| Crystal | Case | Theory | Remark | Energy of the lowest-energy bound state located relative to the separated reactants [eV] | Reaction energy from the most stable bound state found to the separated products [eV] |
|---|---|---|---|---|---|
| amorphous HfOF2 (a-HfOF2) | ligand transfer F* + SiCl2(CH3)2 → Cl* + SiFCl(CH3)2, which hands Cl to a top Hf atom (originally bonded to 6 F), 1.39 nm² slab cell | HSE06-D3(BJ)//r2SCAN+rVV10 | not checked against measurements; one site of one small amorphous model | -1.40 | 1.19 |